Computed values

PdSi2P3 (Imm2)
functional: GGA-PBEsol
DOS near EF (about ±0.4 eV): 0.154 states/eV per atom

Ti2SbS (R3m), Ge substituting for Sb, 1 in 16
functional: r2SCAN+SOC
DOS near EF (about ±0.4 eV): 0.650 states/eV per atom

ScGaAl (P-6m2)
functional: OFR2
DOS near EF (about ±0.4 eV): 0.368 states/eV per atom

CaNi4Al8 (C2/m), V_Ni^0, 26 atoms per supercell
functional: HSE
DOS near EF (about ±0.4 eV): 0.266 states/eV per atom

La2Sn5 (P2/m)
functional: HISS
DOS near EF (about ±0.4 eV): 0.372 states/eV per atom

PtCuZn3Sn2 (P63/mmc)
functional: r2SCAN+SOC
DOS near EF (about ±0.4 eV): 0.241 states/eV per atom

CrAl (P4/nmm), V_Cr^0, 32 atoms per supercell
functional: v2-sregTM
remark: doubtful: the cells may be in different spin or electronic states, so their differences needn't come from the stated change
DOS near EF (about ±0.4 eV): 0.532 states/eV per atom

NiAgCu2Al6 (Cm), V_Al^0 (site 5 of 6), 30 atoms per supercell
functional: vdW-DF2
DOS near EF (about ±0.4 eV): 0.237 states/eV per atom

PtPd2In (P4/mmm)
functional: r²SCAN
DOS near EF (about ±0.4 eV): 0.735 states/eV per atom

TaMo (P4mm)
functional: HSE
DOS near EF (about ±0.4 eV): 0.581 states/eV per atom

Pt2NiAl3 (R3m), neutral Pt vacancy (next to 5 Al and 3 Ni), 24-atom cell
functional: GGA-PBEsol
DOS near EF (about ±0.4 eV): 0.542 states/eV per atom

CaLaCo4 (F-43m), Sr substituting for Ca, 1 in 4
functional: DFT-LDA
DOS near EF (about ±0.4 eV): 1.425 states/eV per atom
spin polarisation near the Fermi level: -43.18 %
total spin magnetic moment of the cell: 8.312 μ_B
largest local magnetic moment (spin contribution): 0.614 μ_B

NbRh3 (Pm-3m), Si_Rh, 4.17% Si substitution
functional: HSE
DOS near EF (about ±0.4 eV): 0.377 states/eV per atom

RhZn2Al6 (P31m), Zn_Al^0 (13-fold site), 27 atoms per supercell
functional: r2SCAN+D3(BJ)
DOS near EF (about ±0.4 eV): 0.334 states/eV per atom

CsCl-type cobalt monosilicide, Zn_Co, 1/16 substitution
functional: r²SCAN
DOS near EF (about ±0.4 eV): 0.537 states/eV per atom
spin polarisation near the Fermi level: -58.90 %
total spin magnetic moment of the cell: 12.15 μ_B
largest local magnetic moment (spin contribution): 0.924 μ_B

ScTaRuIr (F-43m), Zr_Ta, 1/8 substitution
functional: GGA-PBEsol
DOS near EF (about ±0.4 eV): 0.787 states/eV per atom